Ba5IrSb2 (Pnma)
functional: r2SCAN+rVV10
Ba 5p electron count per atom (filled states): 6.0
occupied Ba 5p band centre relative to E_F: -14.06 eV
Ir 5d electron count per atom (filled states): 8.8
occupied Ir 5d band centre relative to E_F: -2.01 eV
Sb 5s electron count per atom (filled states): 1.8
occupied Sb 5s band centre relative to E_F: -8.55 eV

Pb3CuGe5O14 (C2/c)
functional: r2SCAN+U
net magnetic moment μ: 0.04 μ_B/atom

Sc3Au2Al4 (C2/m)
functional: r2SCAN meta-GGA
Re(ε) at 633 nm: -2.3
imaginary dielectric function ε_2(633 nm): 15

Gd2Bi2O7 (Fd-3m)
functional: r2SCAN meta-GGA
saturation magnetization: 0.94 T
DOS spin polarization at E_F: -48 %